{"compound": "Co3AgCu2", "space_group": "Pm", "method": "MACE-MPA-0 (machine-learned potential)", "G_H [GPa]": 54.42, "Young's modulus (Voigt–Reuss–Hill average) [GPa]": 143.4, "VRH Poisson's ratio": 0.317, "longitudinal acoustic velocity (polycrystalline average) [km s⁻¹]": 4.728, "isotropic aggregate V_S [km s⁻¹]": 2.446, "Θ_D (elastic) [K]": 351.0}
{"compound": "In5Ga2Sb7", "space_group": "F222", "method": "PET-MAD-S 1.6 (machine-learned potential)", "G_H [GPa]": 23.23, "Young's modulus (Voigt–Reuss–Hill average) [GPa]": 60.79, "VRH Poisson's ratio": 0.309}
{"compound": "Cu2ZrS3", "space_group": "C2/m", "method": "PET-OMAD-S (machine-learned potential)", "G_H [GPa]": 21.54, "Young's modulus (Voigt–Reuss–Hill average) [GPa]": 57.20, "maximum zone-centre phonon frequency ω_max of the modelled cell [1/cm]": 353.0, "VRH Poisson's ratio": 0.328, "longitudinal acoustic velocity (polycrystalline average) [km s⁻¹]": 4.176, "isotropic aggregate V_S [km s⁻¹]": 2.115}
{"compound": "RuSr2H6", "space_group": "Fm-3m, no. 225", "method": "SevenNet-0 (machine-learned potential)", "G_H [GPa]": 21.57, "Young's modulus (Voigt–Reuss–Hill average) [GPa]": 56.99, "C11 [GPa]": 82.77, "C12 [GPa]": 38.20, "C44 [GPa]": 21.11, "VRH Poisson's ratio": 0.321}
{"compound": "Cu2GeS2Te", "space_group": "Imm2, no. 44", "method": "GGA-PBEsol", "G_H [GPa]": 31.56, "Young's modulus (Voigt–Reuss–Hill average) [GPa]": 83.02, "VRH Poisson's ratio": 0.315, "longitudinal acoustic velocity (polycrystalline average) [km s⁻¹]": 4.689, "isotropic aggregate V_S [km s⁻¹]": 2.435, "Θ_D (elastic) [K]": 297.2}
{"compound": "HfSn2S3Se3", "space_group": "R3", "method": "PET-MAD-S 1.6+D3(BJ) (machine-learned potential)", "G_H [GPa]": 20.70, "Young's modulus (Voigt–Reuss–Hill average) [GPa]": 51.98, "C11 [GPa]": 111.9, "C12 [GPa]": 35.41, "C13 [GPa]": 12.76, "C33 [GPa]": 34.34}
{"compound": "Ni2Co6Ti3Sc", "space_group": "R3m, no. 160", "method": "SevenNet-l3i5 (machine-learned potential)", "G_H [GPa]": 56.21, "Young's modulus (Voigt–Reuss–Hill average) [GPa]": 150.8, "C11 [GPa]": 263.1, "C12 [GPa]": 138.1, "C13 [GPa]": 108.7, "C33 [GPa]": 207.3}
{"compound": "PtCo5Fe2", "space_group": "R3m, no. 160", "method": "PET-OMat-S (machine-learned potential)", "G_H [GPa]": 55.50, "Young's modulus (Voigt–Reuss–Hill average) [GPa]": 151.3, "C11 [GPa]": 299.8, "C12 [GPa]": 125.2, "C13 [GPa]": 121.9, "C33 [GPa]": 319.8}
{"compound": "AtBr3", "space_group": "Cmc21", "method": "DFT-LDA", "G_H [GPa]": 9.68, "Young's modulus (Voigt–Reuss–Hill average) [GPa]": 25.26, "VRH Poisson's ratio": 0.305}
{"compound": "InMn3Ti5", "space_group": "Imm2, no. 44", "method": "MACE-MPA-0 (machine-learned potential)", "G_H [GPa]": 54.82, "Young's modulus (Voigt–Reuss–Hill average) [GPa]": 141.3, "maximum zone-centre phonon frequency ω_max of the modelled cell [1/cm]": 255.9, "VRH Poisson's ratio": 0.288, "longitudinal acoustic velocity (polycrystalline average) [km s⁻¹]": 5.378, "isotropic aggregate V_S [km s⁻¹]": 2.933}
{"compound": "HfZr3Ti4Al6", "space_group": "Imm2", "method": "MACE-MPA-0 (machine-learned potential)", "G_H [GPa]": 43.87, "Young's modulus (Voigt–Reuss–Hill average) [GPa]": 114.8, "maximum zone-centre phonon frequency ω_max of the modelled cell [1/cm]": 325.1, "enthalpy of mixing ΔH_mix from the P6/mmm end members Hf2Ti2Al3 and Zr2Ti2Al3 [meV atom⁻¹]": 0.466, "VRH Poisson's ratio": 0.308, "longitudinal acoustic velocity (polycrystalline average) [km s⁻¹]": 5.479}
{"compound": "InGaAlTe3", "space_group": "Cm", "method": "SevenNet-l3i5+D3(BJ) (machine-learned potential)", "G_H [GPa]": 9.44, "Young's modulus (Voigt–Reuss–Hill average) [GPa]": 24.49, "maximum zone-centre phonon frequency ω_max of the modelled cell [1/cm]": 346.5, "enthalpy of mixing ΔH_mix from the C2/m end members Ga2AlTe3 and In2AlTe3 [meV atom⁻¹]": 7.773, "VRH Poisson's ratio": 0.297}